Simulation summary

According to DFT (r2SCAN), H_i in the interface region of Al₂O₃ on In-terminated InAs(001) (4.5 Å into the amorphous Al2O3 from interface 2, the lower cation-terminated (001) face of InAs against Al2O3, bonded to 1 O at charge +1, bonded to 2 Al at charge -1) (remark: one site in one model; one charge is only metastable; includes a wider rearrangement of the stack; not converged with the cell's size; its depth differs with its charge; the same calculation in HSE06 missed its lab check) has a trap energy ET − EV for the +1/-1 transition, with respect to the InAs valence band of 1.58 eV.